Pt3Ag2Au (P4/mmm) was studied in PET-OMat-S (machine-learned potential), where its formation energy referenced to the P4/mmm phases of PtAu and PtAg equals -21.36 meV atom⁻¹.